1. ordered Cr3Ga0.5Al0.5 (Pm-3), on the lattice of Mo6GaAl: DFT (PBEsol) (remark: doubtful) mean distance to the nearest neighbour 2.276 Å, mean distance from the Cr site to its 14 nearest neighbours 2.864 Å
2. ordered Cd0.2Zn0.8O (R3m), on the lattice of MgZn4O5: DFT (PBEsol) mean distance to the nearest neighbour 1.945 Å, mean distance from the Cd site to its 4 nearest neighbours 2.122 Å
3. Ta4Nb3C7 (R-3m), +2% biaxial strain in the (0001) plane, other dimensions held: DFT (PBE) mean distance to the nearest neighbour 2.262 Å, shortest distance from Nb to its first shell of neighbours 2.268 Å, longest distance from Nb to its first shell of neighbours 2.285 Å
4. ordered In0.5Al1.5NP (Pm), on the lattice of GaAl3N2P2: DFT (PBE) mean distance to the nearest neighbour 2.040 Å, mean distance from the In site to its 2 nearest neighbours 2.158 Å
5. CHfNTi (R-3m), +2% uniaxial strain along [11-20], other dimensions held: DFT (PBEsol) mean distance to the nearest neighbour 2.185 Å, shortest distance from C to its first shell of neighbours 2.185 Å, longest distance from C to its first shell of neighbours 2.243 Å
6. AsNb4P5Ta2 (Imm2), +3% uniaxial strain along [001], other dimensions held: DFT (r2SCAN) mean distance to the nearest neighbour 2.565 Å, shortest distance from Ta to its first shell of neighbours 2.547 Å, longest distance from Ta to its first shell of neighbours 2.611 Å
7. YNbO4 (P21), -3% biaxial strain in the (001) plane, other dimensions held: DFT (r2SCAN) mean distance to the nearest neighbour 2.016 Å, shortest distance from O to its first shell of neighbours 1.946 Å, longest distance from O to its first shell of neighbours 2.381 Å
8. As2GeOSi (Cc), on the lattice of GeSiSb2O: DFT (PBEsol) mean distance to the nearest neighbour 2.003 Å, mean distance from the As site to its 3 nearest neighbours 2.464 Å